First-principles data

* FeP2O6 (C2/c): r2SCAN+U E(VB) − E(VB−1) in the spin channel of the valence-band maximum 0.00 eV